Calculated properties

Task: estimate the GGA-PBEsol result for a neutral Ga-on-Pd antisite in tetragonal GaPd2Mn (P4/mmm) (32-atom host supercell).
Answer: DOS near EF (about ±0.4 eV) 0.539 states/eV per atom, spin polarisation near the Fermi level -51.80 %, net spin magnetisation per cell 31.63 μ_B and largest single-site spin moment (m_max) 3.775 μ_B

Task: estimate the vdW-DF2 result for hexagonal BiAgBa (11-20) (P-6m2) (slab thickness = 4.9 Å).
Answer: electron affinity χ 3.4 eV

Task: estimate the r²SCAN result for a Se-for-Te substitution (site 2 of 2) in trigonal ZnCd5S4Te2 (P3m1) (1 out of 8).
Answer: substitution energy E_sub -0.7 eV

Q: What does r²SCAN give for the neutral Ir vacancy in cubic RhIrTiMg (F-43m) (32-atom host supercell)?
A: The DOS near EF (about ±0.4 eV) is 0.322 states/eV per atom.